Calculated properties

Within HSE06, Al on Zr's site next to interstitial H in monoclinic ZrO2 [P21/c] (charge -1, spin 1/2, about C1 symmetry, nucleus: Zr with 7 O at 2.08 to 2.25 Å, 3.31 Å from the atom with the most spin) (remark: not checked against measurements; this charge is never the stable one) is found to have a C_Q(⁹¹Zr) of -17.3 MHz and an EFG asymmetry parameter η of 0.17.

A substitutional La impurity at the Hf site complexed with a substitutional Ti impurity at the Hf site in ordered Hf0.5Zr0.5O2 [Pc] (polar orthorhombic phase, Hf and Zr in alternate (001) planes, charge 0, spin 1/2, about C1 symmetry, nucleus: Zr with 7 O at 2.03 to 2.24 Å, 3.21 Å from the atom with the most spin) was studied in HSE06 (remark: not checked against measurements; a lower, rearranged state exists), where its C_Q(⁹¹Zr) equals -31.0 MHz and its EFG asymmetry parameter η equals 0.75.